Calculated properties

BeCaSi2O6 (space group C2/c) by r²SCAN+SOC => valence spin splitting 0.00 meV, valence spin splitting coefficient α 0.00 eV Å, conduction spin splitting 0.00 meV, conduction spin splitting coefficient α 0.00 eV Å
CsCl-type YSb by r²SCAN+rVV10 => states at the Fermi level per eV per atom of its element (Y 4d) 0.61, states at the Fermi level per eV per atom of its element (Sb 5s) 0.013, states at the Fermi level per eV per atom of its element (Sb 5p) 0.34